4H-silicon carbide, lanthanum replacing silicon (La_Si), 1×10²⁰ neutral defects per cm³ on Si k sites of the 4H polytype, 1 unpaired electron each | r2SCAN + T-matrix and Boltzmann transport (remark: this method missed its lab check; leaves out scattering by the defect's spin or reorientation) | mean phonon-defect scattering rate from the force-constant change alone (2 THz) 1.5 ns⁻¹ | mean phonon-defect scattering rate from the force-constant change alone (3 THz) 13 ns⁻¹ | mean phonon-defect scattering rate from the force-constant change alone (4 THz) 190 ns⁻¹ | mean phonon-defect scattering rate from the force-constant change alone (6 THz) 210 ns⁻¹ | mean phonon-defect scattering rate from the force-constant change alone (8 THz) 120 ns⁻¹ | mean phonon-defect scattering rate from the force-constant change alone (12 THz) 76 ns⁻¹
indium arsenide, interstitial boron (B_i), +1 charge state, 1 × 10²⁰ defects per cm³, excluding phonon scattering by free carriers | r2SCAN + T-matrix and Boltzmann transport (remark: this method missed its lab check on dopants that give free carriers; the defect's scattering is probably a little low; the host's gap nearly or wholly closes in this functional) | mean phonon-defect scattering rate from the force-constant change alone (0.5 THz) 0.30 ns⁻¹ | mean phonon-defect scattering rate from the force-constant change alone (1 THz) 55 ns⁻¹ | mean phonon-defect scattering rate from the force-constant change alone (1.5 THz) 48 ns⁻¹ | mean phonon-defect scattering rate from the force-constant change alone (2 THz) 44 ns⁻¹
alpha-gallium oxide, sulfur replacing oxygen (S_O), neutral, defect concentration 1 × 10²⁰ cm⁻³ | PBEsol (partly with r2SCAN force constants) + T-matrix and Boltzmann transport (remark: the same calculation in r2SCAN missed its lab check) | mean phonon-defect scattering rate from the force-constant change alone (1.5 THz) 1.2 ns⁻¹ | mean phonon-defect scattering rate from the force-constant change alone (2 THz) 4.7 ns⁻¹ | mean phonon-defect scattering rate from the force-constant change alone (3 THz) 90 ns⁻¹ | mean phonon-defect scattering rate from the force-constant change alone (4 THz) 74 ns⁻¹ | mean phonon-defect scattering rate from the force-constant change alone (6 THz) 73 ns⁻¹ | mean phonon-defect scattering rate from the force-constant change alone (8 THz) 120 ns⁻¹
zinc oxide, boron replacing oxygen (B_O), 1×10²⁰ cm⁻³ defects in the +3 charge state, B displaced on relaxation into an interstitial–vacancy-like pair, without phonon–carrier scattering | PBEsol (partly with r2SCAN force constants) + T-matrix and Boltzmann transport (remark: the same calculation in r2SCAN missed its lab check on dopants that give free carriers; the defect's scattering is probably a little low; from a small supercell, whose images affect the defect strongly; the longest shear waves are probably too slow; the force constants are rough) | mean phonon-defect scattering rate from the force-constant change alone (0.5 THz) 0.30 ns⁻¹ | mean phonon-defect scattering rate from the force-constant change alone (1 THz) 4.7 ns⁻¹